Computed values

NbW2Te3 [P21/m] | r2SCAN+rVV10 | theoretical density: 8.53 g/cm^3 | decomposition energy (negative if stable): 188 meV per atom | energy of cohesion: 5.29 eV atom⁻¹ | N(E_F): 0.41 per eV per atom
Ba3AsBr3 [P2/m] | r²SCAN | theoretical density: 4.13 g/cm^3 | decomposition energy (negative if stable): 25 meV per atom | energy of cohesion: 4.00 eV atom⁻¹
LiPbO(OH) [P4/nmm] | rev-vdW-DF2 | theoretical density: 6.76 g/cm^3 | decomposition energy (negative if stable): -1 meV per atom
Ge2Sb2Te5 [R-3m] | r2SCAN+rVV10 | theoretical density: 6.28 g/cm^3 | energy of cohesion: 3.00 eV atom⁻¹ [experimental value: Ge2Sb2Te5 (trigonal, P-3m1): density = 6.35 g/cm³ (single crystal, X-ray density)]
YIrP [P63/mmc] | GGA-PBE | theoretical density: 9.06 g/cm^3 | decomposition energy (negative if stable): 30 meV per atom | energy of cohesion: 6.18 eV atom⁻¹ | N(E_F): 0.65 per eV per atom
LiMg2In2 [R-3m] | r2SCAN+rVV10 | theoretical density: 4.37 g/cm^3 | energy of cohesion: 2.25 eV atom⁻¹ | N(E_F): 0.347 per eV per atom
CaLaRu4B4 [P4/mmm] | r2SCAN+rVV10 | theoretical density: 6.66 g/cm^3 | decomposition energy (negative if stable): 21 meV per atom | energy of cohesion: 6.29 eV atom⁻¹ | N(E_F): 0.44 per eV per atom
RhSbAs [P21/c] | r2SCAN+rVV10 | theoretical density: 8.49 g/cm^3 | decomposition energy (negative if stable): -25 meV per atom | energy of cohesion: 4.46 eV atom⁻¹ [experimental value: density = 8.55 g/cm³ (arsenopyrite, 298 K)]
Li4Zn7Ge3P10 [C2] | r2SCAN+rVV10 | theoretical density: 4.00 g/cm^3 | decomposition energy (negative if stable): 40 meV per atom | energy of cohesion: 3.17 eV atom⁻¹
K3P4N6F4(PF6) [R-3] | r²SCAN | theoretical density: 2.78 g/cm^3 | decomposition energy (negative if stable): 22 meV per atom | energy of cohesion: 4.37 eV atom⁻¹
Zn2P2Se6 [R-3] | vdW-DF3-opt2 | theoretical density: 4.90 g/cm^3 | decomposition energy (negative if stable): 14 meV per atom
CsLiBr2 [P4/nmm] | r2SCAN+rVV10 | theoretical density: 3.85 g/cm^3 | decomposition energy (negative if stable): 1 meV per atom | energy of cohesion: 3.24 eV atom⁻¹